crystal & symmetry & method & result \\
\hline
Sc2VInN & P4/mmm & r2SCAN & Sc 3d contribution to N(EF) in states per eV per Sc atom 0.46; V 3d contribution to N(EF) in states per eV per V atom 0.63; In 5s contribution to N(EF) in states per eV per In atom 0.006; In 5p contribution to N(EF) in states per eV per In atom 0.12; N 2p contribution to N(EF) in states per eV per N atom 0.036 \\
La2NiPdN & P4/mmm & r2SCAN & average net Bader charge per La atom 1.50 e; average net Bader charge per Ni atom -0.04 e; average net Bader charge per Pd atom -1.39 e; average net Bader charge per N atom -1.57 e \\
NiInGa & F-43m & r2SCAN & V/N 17.2 Å3/atom \\
Rb2TlAlF6 & Fm-3m & r2SCAN & average Bader volume of Rb 26.7 Å³; average Bader volume of Tl 26.1 Å³; average Bader volume of Al 3.0 Å³; average Bader volume of F 15.4 Å³ \\
Y3Al4Si2 & P-62m & r2SCAN & average net Bader charge per Y atom 1.48 e; average net Bader charge per Al atom 0.06 e; average net Bader charge per Si atom -2.34 e \\
NaLiCuF4 & Imma & r2SCAN shifted to the HSE06 gap & refractive index along the a axis at 589 nm 1.40; refractive index for 589 nm light polarised parallel to the b-axis 1.44; RI at 589 nm (along c) 1.45 \\
KPrPdO3 & C2/m & r2SCAN & compression modulus 81 GPa \\
IrAsO4 & I41md & r2SCAN & Ir 5d contribution to N(EF) in states per eV per Ir atom 0.98; As 4s contribution to N(EF) in states per eV per As atom 0.041; As 4p contribution to N(EF) in states per eV per As atom 0.018; O 2p contribution to N(EF) in states per eV per O atom 0.14 \\
VWMn2 & P4/mmm & r2SCAN & electronic density of states at the Fermi level N(EF) 0.77 per eV per atom \\
Ca2Pd6P3 & P-62m & r2SCAN & electronic density of states at the Fermi level N(EF) 0.24 per eV per atom \\
KGaUBr6 & P-31c & HSE06 & calculated band gap 2.60 eV \\
C2H9AsN4O4S & P-1 & r2SCAN + spin-orbit coupling & r2SCAN band gap with spin-orbit coupling 3.71 eV \\